Calculated properties

We ran ωB97X-D3(BJ) on the product complex of the gas-phase ligand exchange V(N(CH3)2)4 + SiH2Cl2 → V(N(CH3)2)3Cl + SiH2ClN(CH3)2 (2S+1 = 2) and found that its S − S(separated reactants) at 298 K and 1 bar is -152.8 J/(mol K), its sum of Hirshfeld charges on the atoms of the first reactant is 0.22 e and its net spin population on the first reactant fragment is 0.98.
When Au migration by the vacancy mechanism in ScAl (Pm-3m) (on Sc's site, paired with a vacancy of Sc, rich limits set by the pure elements or spontaneous vacancies, ignoring other compounds) is calculated with optB86b-vdW on r2SCAN geometries (remark: the same calculation in r2SCAN missed its lab check; the whole cell distorts, so it may depend on the cell's size; an upper bound; diffusion in real samples may be far faster), the Q with thermal equilibrium vacancies (Sc-rich limit) is 2.21 eV and the Q with thermal equilibrium vacancies (Al-rich limit) is 1.26 eV.
When a shorted capacitor of polar (Pca21) Hf0.5Zr0.5O2 (001) between RuAl(110) electrodes (8 cation planes thick, ordered alloy, CsCl-type RuAl strained to fit the film, abrupt single-domain model, polarization counted from cubic fluorite, with 1/2 O added for each outermost cation at its top interface) is calculated with TASK on r2SCAN+rVV10 geometries (remark: not checked against measurements; such voltages were far off in lab checks, mostly with the wrong sign), the (φ$_{n}$^top − φ$_{n}$^bottom)/e at zero displacement field is 0.00 V.
When the reaction Zn (adatom) + In (top layer) → Zn (top layer) + In (adatom) (incorporation of an adatom) on clean InP(110) (1.47 nm² cell) is calculated with ωB97M-V//r2SCAN+rVV10 (remark: not checked against measurements), the incorporation energy (negative if favorable) is -0.56 eV.
When an O atom (bonded to 1 In and 3 Zn; 2.73 Å from the defect) (the higher in coupling of 2 such) at interstitial H (charge -1; as H on metal; nearest metals Zn at 1.6 Å, Zn at 1.9 Å, Zn at 2.1 Å, Zn at 3.0 Å and Zn at 3.1 Å) in amorphous indium-zinc oxide (1:5 In:Zn) is calculated with r2SCAN (remark: such values missed their lab check; a learned potential made the glass; usually not the lowest form at this charge), the ¹⁷O QCC (C_Q) is 3.21 MHz and the electric-field-gradient (EFG) asymmetry η is 0.45.
When an O atom (bonded to 1 In and 3 Zn; 3.28 Å from the defect) at interstitial H (charge -1; as a hydroxyl; nearest metals Zn at 2.4 Å, Zn at 2.4 Å, Zn at 2.4 Å, Zn at 2.4 Å and In at 2.5 Å) in amorphous indium-zinc oxide (1:2 In:Zn) is calculated with r2SCAN (remark: such values missed their lab check; a learned potential made the glass; it may ionize in a larger cell; metals trap two of the electrons, and in HSE06 such forms are almost never as stable as charge +1; the sign means little, as η is near 1), the ¹⁷O QCC (C_Q) is 2.47 MHz and the electric-field-gradient (EFG) asymmetry η is 0.93.
We ran r2SCAN on a Ga atom (neighbours O at 1.95, 1.97, 1.98 and 2.12 Å; H at 1.59 Å; nearest metal Ga at 3.02 Å; 1.59 Å from the defect) at an O vacancy holding two H (charge 0; as two H on metals; the missing O was bonded to 3 Ga; nearest metals Ga at 1.9 Å, Ga at 2.3 Å, Ga at 2.4 Å, Ga at 2.9 Å and Ga at 3.0 Å) in amorphous In-Ga oxide (In:Ga = 1:2) (remark: such values missed their lab check; a learned potential made the glass) and found that its ⁷¹Ga quadrupolar coupling constant C_Q is -23.4 MHz and its electric-field-gradient (EFG) asymmetry η is 0.66.
We ran ωB97M(2) with measured sublimation enthalpies on the reaction Pt(acac)2(g) + 6/5 (CH3)2NNH2(g) → Pt(s) + 6/5 CH3NCH2(g) + 12/5 C2H2(g) + 6/5 HCN(g) + 4 CO(g) + 29/5 H2(g) (acac: acetylacetonate) (remark: the same calculation in ωB97M-V missed its lab check) and found that its enthalpy change of the reaction at 298 K is 9.54 eV.
We ran r2SCAN on a Zn atom (bonded to 4 O at 1.90 to 2.08 Å) in non-crystalline In–Ga–Zn oxide with [In]:[Ga]:[Zn] = 1:3:6 (quenched structure 5, no defects) (remark: such values missed their lab check; a learned potential made the glass) and found that its electric quadrupole interaction constant C_Q(⁶⁷Zn) is -22.7 MHz and its electric-field-gradient (EFG) asymmetry η is 0.83.
When Hg on the Si site in zinc-blende SiGe (chemically ordered alloy, net charge 0, total spin 1, point group approx. C3v) is calculated with PBEsol on HSE06 geometries (remark: the ground state is unsure), the integrated spin density summed over all Ge sites is 1.12 electrons, the integrated spin density summed over all Hg sites is 0.17 electrons and the integrated spin density summed over all Si sites is 0.70 electrons.
When Ti on the B site in BN (F$\bar{4}$3m) (ground-state configuration in each charge state) is calculated with r2SCAN (remark: not checked against measurements), the principal value of the isotropic elastic dipole tensor, P, for q = -1 and E$_{F}$ = E$_{VBM}$ (positive = expansive) is 32.6 eV.
When a defect pair of O at a substitutional site and Ge at a substitutional site in cubic diamond (C) (charge +1, spin 1/2, about Cs symmetry, nucleus: C with 3 C at 1.48 to 1.50 Å, with the most spin) is calculated with DD-PBE0 on HSE06 geometries, the ¹³C isotropic hyperfine parameter a$_{iso}$ is 127 MHz, the dipolar part of the ¹³C hyperfine interaction, (A∥ − A$_{iso}$)/2 is 76.0 MHz and the ∫(ρ↑ − ρ↓) dV over the atom's Voronoi cell is 0.647 electrons.
We ran transition-state theory on RPBE-D3(0) on r2SCAN+rVV10 geometries on one S atom on free-standing graphene with a single C vacancy whose 3 rim atoms are replaced by N (remark: not checked against measurements; bonds of the sheet break open; the atom probably desorbs more easily than it passes; rough, by a factor of ten or more; no tunnelling) and found that its log10 k (k in s⁻¹) for crossing the sheet's penetration barrier at 25 °C, starting from the landing site is -37.3 and its log10 k (k in s⁻¹) for crossing the sheet's penetration barrier at 400 °C, starting from the landing site is -9.4.
When AlF* + H* → HF* + Al* on NiAl(100) (Al termination) is calculated with optB88-vdW//rev-vdW-DF2 (remark: the same calculation in rev-vdW-DF2 missed its lab check; freeing the products takes more than this barrier; a much lower path may exist; probably too high; only an estimate, as no saddle converged; a reactant or product has no intact minimum), the activation energy E$_{a}$ (reference: reactants adsorbed separately) is 2.25 eV.
We ran transition-state theory with Eckart tunneling on ωB97M-V//ωB97X-D3(BJ) on the gas-phase insertion TaH3Cp2 + SiCl2 → TaH2(SiHCl2)Cp2 (remark: this method missed its lab check on rates; overstated, as the saddle lies below the reactants; may be far slower at low pressure) and found that its log10 of the high-pressure-limit rate constant (cm³ molecule⁻¹ s⁻¹) at 100 °C is -9.7, its log10 of the high-pressure-limit rate constant (cm³ molecule⁻¹ s⁻¹) at 200 °C is -10.5, its log10 of the high-pressure-limit rate constant (cm³ molecule⁻¹ s⁻¹) at 300 °C is -11.3 and its log10 of the high-pressure-limit rate constant (cm³ molecule⁻¹ s⁻¹) at 400 °C is -11.9.
We ran HSE06-D3(BJ)//r2SCAN+rVV10 on the etch step (*N)ZrF3 + HCl(g) → *NH + ZrClF3(g) (HCl breaking the last Zr-N back bond; once the site has reacted with 2 HF; Zr in place of the reacting Si atom; the site also has a dative bond to *NH2) on β-Si3N4(0001) with 6.0 NH2 and 6.0 NH per nm² (1.50 nm² cell) and found that its computed E$_{gap}$ (thin slab, incl. surface states, before reaction) is 4.68 eV, its vacuum-referenced highest occupied eigenvalue of the slab prior to the step is -5.69 eV, its lowest unoccupied level of the slab relative to the vacuum level before reaction is -1.01 eV, its computed thin-slab band gap including surface states after the reaction step and removal of any gaseous product is 4.17 eV, its E$_{HOMO}$ − E$_{vac}$ of the slab (after the step, any gaseous product desorbed) is -4.90 eV and its slab LUMO energy vs. vacuum after reaction, with any gas-phase product removed is -0.73 eV.